Calculated properties

According to r²SCAN, WSc16Bi15O48 (R3, #146) (remark: the magnetic order is undecided) has a site magnetic moment (max.) of 1.37 μ_B, a J_s of 0.03 T and a min(E_non-FM) − E_FM of 0.0 meV per magnetic atom. At the HSE06+D3 level, Mo7VF48 (Immm, #71) (remark: the magnetic order is undecided) shows a site magnetic moment (max.) of 0.27 μ_B and a J_s of 0.01 T. At the r²SCAN level, copper iron selenide (P-42m, #111) shows a site magnetic moment (max.) of 3.38 μ_B, a J_s of 0.00 T and a min(E_non-FM) − E_FM of -418 meV per magnetic atom. At the r²SCAN level, MnTaGe (P-62m, #189) (remark: the magnetic order is undecided) shows a site magnetic moment (max.) of 3.02 μ_B, a J_s of 0.21 T, an abs((N_↑ − N_↓)/(N_↑ + N_↓)) at E_F of 22 % and a min(E_non-FM) − E_FM of -71 meV per magnetic atom.